Task: estimate the r2SCAN result for TiCrRhAl (F-43m).
Answer: plasma energy 1.28 eV, rms electron group velocity at EF 1.05 ×10⁵ m/s, bulk resistivity × electron mean free path 34.0 ×10⁻¹⁶ Ω m² and charge-current spin polarization Pj -94 %

Task: estimate the r2SCAN+U result for Ca₃MgFe₂(CO₃)₆ (P1̄).
Answer: bulk modulus K 100 GPa

Q: What does r2SCAN give for Sc₄Sb₂PSe (P2/m)?
A: The electron occupation of the 3p subshell per phosphorus atom is 4.2, the occupied P 3p band centre relative to EF is -3.39 eV, the electron occupation of the 4p subshell per selenium atom is 4.8 and the occupied Se 4p band centre relative to EF is -4.90 eV.

Q: What does r2SCAN shifted to the HSE06 gap give for sodium cadmium iridium oxide (Na₂Cd₂IrO₆) (C2/m)?
A: The real part of the refractive index for E ∥ b at 589 nm is 3.44, the n at 589 nm along the indicatrix axis 4° from the crystallographic c axis is 2.66 and the n (λ = 589 nm, E nearly ⊥ bc) is 4.18.

Q: What does r2SCAN give for nickel vanadium telluride (Ni₃VTe₄) (P4̄3m)?
A: The mean V spin magnetic moment including the spin polarization it induces is 2.37 Bohr magnetons.

Task: estimate the r2SCAN result for CuInHfTe2S (Cmcm).
Answer: zz component of the Cu electric-field-gradient tensor in its principal axis system 2.56 ×10²¹ V/m², copper electric field gradient (EFG) asymmetry parameter 0.73, Cu quadrupolar coupling constant CQ (absolute value) 13.6 MHz, frequency of the uppermost Cu NQR line 7.39 MHz, zz component of the In electric-field-gradient tensor in its principal axis system -5.75 ×10²¹ V/m² and indium electric field gradient (EFG) asymmetry parameter 0.31

Task: estimate the r2SCAN+rVV10 result for C2H6N2O (P212121).
Answer: ⟨q_Bader⟩(C) 1.18 e, ⟨q_Bader⟩(H) 0.26 e, ⟨q_Bader⟩(O) -1.30 e and ⟨q_Bader⟩(N) -1.32 e

Q: What does r2SCAN+rVV10 give for sodium platinum antimonide (Na₃PtSb₂) (Immm)?
A: The E_form is -0.5 eV atom⁻¹.

Q: What does r2SCAN give for intermetallic SrZn₂Ga₂ (I4/mmm)?
A: The electron occupation of the 3d subshell per zinc atom is 10, the occupied Zn 3d band centre relative to EF is -7.40 eV, the electron occupation of the 4s subshell per gallium atom is 1.5, the occupied Ga 4s band centre relative to EF is -6.38 eV, the electron occupation of the 4p subshell per gallium atom is 3.1 and the occupied Ga 4p band centre relative to EF is -2.38 eV.

Q: What does r2SCAN give for indium bismuth antimonide (In₁₄BiSb) (Amm2)?
A: The DOS at the Fermi level is 0.42 per eV per atom.

Task: estimate the r2SCAN result for intermetallic La₂Mg₁₆Zn (R3m).
Answer: plasma energy 2.87 eV, rms electron group velocity at EF 4.46 ×10⁵ m/s, bulk resistivity × electron mean free path 28.6 ×10⁻¹⁶ Ω m², plasma frequency along the direction where it is lowest 2.77 eV, maximum plasma frequency 3.05 eV and ρ × λ (best axis) 25.4 ×10⁻¹⁶ Ω m²

Q: What does r2SCAN give for silver indium fluoride (AgIn₄F₁₂) (I4/mmm)?
A: The hyperbolic window width is 0.00 eV and the average interband dielectric loss factor ε″ over the 800–2500 nm band is 0.29.

Task: estimate the HSE06 result for SrLaAgS3 (P21/m).
Answer: computed lowest direct bandgap 2.37 eV and computed electronic band gap Eg with SOC included 2.36 eV

Q: What does r2SCAN+rVV10 give for strontium tin arsenide (SrSnAs) (P4/nmm)?
A: The bulk modulus K is 44 GPa.

Q: What does r2SCAN give for HfPd4Zn3 (Pmma)?
A: The average Bader volume per Hf atom is 12.6 Å³, the average Bader volume per Pd atom is 17.8 Å³ and the average Bader volume per Zn atom is 12.1 Å³.

Task: estimate the r2SCAN result for silver platinum fluoride (Ag₃PtF₈) (C222).
Answer: average Bader volume per Ag atom 20.0 Å³, average Bader volume per Pt atom 12.3 Å³ and average Bader volume per F atom 15.0 Å³